Simulation summary

With rev-vdW-DF2//r²SCAN+rVV10, we obtain for NF3 adsorbed on β-Si3N4(0001) with 6.0 F and 6.0 NH per nm² (coverage 0.67 per nm², intact) (remark: not checked against measurements) an energy of adsorption, negative when adsorption is favorable of -0.18 eV. With RPBE-D3//r²SCAN+rVV10, we obtain for TiCl4 adsorbed on hydroxylated wurtzite ZnO(0001) with 5.6 bridging OH per nm² (coverage 0.92 per nm², intact) (remark: not checked against measurements; the slab has an unscreened polarization field; a bond of the surface opens) an energy of adsorption, negative when adsorption is favorable of -3.45 eV.